DFT results

[DFT (PBEsol)] BaSrTi2O6 [Cm], -0.5% uniaxial strain along [010]: longest Ti–X distance (X = first-shell neighbor) = 2.123 Å, average transverse strain = 0.189 %
[MACE-MPA-0+D3(BJ) (machine-learned potential)] Al2ScInSe6 [Cm]: Voigt–Reuss–Hill shear modulus = 21.43 GPa, modulus of elasticity (Hill average) = 56.39 GPa, Poisson's ratio from the Hill-averaged bulk and shear moduli = 0.316, longitudinal sound speed in the polycrystalline material = 4.062 km/s, polycrystalline transverse sound velocity = 2.108 km/s, Debye temperature from elastic constants = 244.6 K
[vdW-DF-cx] InSe [P63/mmc]: N(E) within ~0.2 eV of E_F = 0.332 states/eV per atom, ⟨v_F⟩ = 7.598 10⁵ m/s, Voigt–Reuss–Hill shear modulus = 24.74 GPa, modulus of elasticity (Hill average) = 64.00 GPa, E − E(R3m) = 32.39 meV per atom, Poisson's ratio from the Hill-averaged bulk and shear moduli = 0.293
[HSEsol] Li3SbO4 [Pmn21], on the lattice of Li3AsO4: calculated minimum direct energy gap = 4.515 eV